Computed values

We ran r2SCAN on glassy Co$_{0.63}$Fe$_{0.13}$Cr$_{0.05}$B$_{0.19}$ (remark: a learned potential made the glass) and found that its vibrational specific heat (harmonic, T = 500 K) is 0.480 J/g·K and its vibrational specific heat (harmonic, T = 600 K) is 0.488 J/g·K. When Sn$_{0.49}$Zn$_{0.35}$In$_{0.16}$O$_{1.57}$ glass is calculated with r2SCAN (remark: a learned potential made the glass), the static dielectric constant ε$_0$ is 14.497. We ran r2SCAN+rVV10 on amorphous Sb39As22Te39 (remark: a learned potential made the glass) and found that its vibrational specific heat (harmonic, T = 100 K) is 0.178 J/g·K, its vibrational specific heat (harmonic, T = 150 K) is 0.198 J/g·K, its vibrational specific heat (harmonic, T = 200 K) is 0.207 J/g·K, its vibrational specific heat (harmonic, T = 250 K) is 0.211 J/g·K, its vibrational specific heat (harmonic, T = 300 K) is 0.213 J/g·K and its vibrational specific heat (harmonic, T = 400 K) is 0.216 J/g·K. When an antimony-on-niobium substitution (Sb$_{Nb}$) in Nb–O glass (28.6 at.% Nb and 71.4 at.% O) is calculated with HSE06 (remark: this method failed its lab check; a learned potential made the glass), the std. dev. of the 0/-1 charge transition level (above VBM, over sites) is 0.22 eV, the std. dev. of the -1/-2 charge transition level (above VBM, over sites) is 0.43 eV and the std. dev. of the 0/-2 charge transition level (above VBM, over sites) is 0.28 eV. We ran r2SCAN+rVV10 on In$_{0.12}$Si$_{0.35}$Te$_{0.53}$ glass (remark: a learned potential made the glass; its conductivities tend to be high) and found that its Cahill-Watson-Pohl minimum thermal conductivity at T = 300 K is 0.29 W/(m·K), its Cahill-Pohl minimum thermal conductivity at high temperature is 0.29 W/(m·K), its longitudinal acoustic (LA) sound velocity v$_{LA}$ is 2.59 km/s and its transverse sound velocity is 1.43 km/s. We ran r2SCAN with HSE06's shift on In$_{0.76}$Si$_{0.24}$O$_{1.62}$ glass (remark: a learned potential made the glass) and found that its n (λ = 633 nm) is 1.939. When Hf$_{0.52}$Ti$_{0.48}$O$_2$ glass is calculated with r2SCAN+rVV10 (remark: a learned potential made the glass; this method failed its lab check; its conductivities tend to be low), the Allen-Feldman thermal conductivity at 100 K is 0.413 W/(m·K), the Allen-Feldman thermal conductivity at 150 K is 0.598 W/(m·K), the Allen-Feldman thermal conductivity at 200 K is 0.741 W/(m·K), the Allen-Feldman thermal conductivity at 250 K is 0.847 W/(m·K), the Allen-Feldman thermal conductivity at 400 K is 1.02 W/(m·K) and the Allen-Feldman thermal conductivity at 500 K is 1.08 W/(m·K). We ran r2SCAN+rVV10 on amorphous Ga41In31Ge15Sn13 oxide (remark: a learned potential made the glass; this method failed its lab check; its conductivities tend to be low) and found that its Allen-Feldman thermal conductivity at 600 K is 0.904 W/(m·K). We ran r2SCAN+rVV10 on Si$_{0.27}$As$_{0.07}$Sb$_{0.08}$Se$_{0.58}$ glass (remark: a learned potential made the glass; this method failed its lab check; its conductivities tend to be low) and found that its Allen-Feldman thermal conductivity at 600 K is 0.155 W/(m·K). We ran r2SCAN+rVV10 on Hf$_{0.44}$Y$_{0.31}$Al$_{0.25}$O$_{1.72}$ glass (remark: a learned potential made the glass) and found that its high-frequency dielectric constant is 3.85 and its static dielectric constant ε$_0$ is 16.5. We ran HSE06 on holes trapped by the film itself in Te–O glass (33.3 at.% Te and 66.7 at.% O) (remark: this method missed its lab check; a learned potential made the glass) and found that its standard deviation of the vertical +2 → +1 trap level above the valence band edge, taken over sites is 0.18 eV and its standard deviation of the vertical +1 → 0 trap level above the valence band edge, taken over sites is 0.20 eV. When Si$_{0.73}$Al$_{0.27}$O$_{1.865}$ glass is calculated with r2SCAN (remark: a learned potential made the glass), the formation energy E$_f$ is -2.934 eV/atom. When zirconium lanthanum oxynitride glass (La/(Zr+La) = 0.32, N/(N+O) = 0.29) is calculated with r2SCAN with HSE06's shift (remark: a learned potential made the glass), the calculated optical gap E$_{opt}$ from Tauc extrapolation is 3.416 eV and the n (λ = 633 nm) is 2.362. We ran r2SCAN+rVV10 on Ge$_{0.1}$Sb$_{0.11}$Se$_{0.79}$ glass (remark: a learned potential made the glass) and found that its dens. is 4.47 g/cm³. We ran r2SCAN on amorphous Mo38Si31W18Ni13 (remark: a learned potential made the glass; this method failed its lab check) and found that its total thermal conductivity κ at 300 K is 4.61 W/(m·K), its electron thermal conductivity at 300 K is 4.05 W/(m·K) and its vibrational contribution to the thermal conductivity at 300 K is 0.57 W/(m·K). When La$_{0.53}$Si$_{0.26}$Al$_{0.21}$O$_{1.63}$ glass is calculated with r2SCAN+rVV10 (remark: a learned potential made the glass; this method failed its lab check; its conductivities tend to be low), the κ$_{AF}$ at 300 K is 0.679 W/(m·K) and the α(300 K) is 0.326 mm²/s.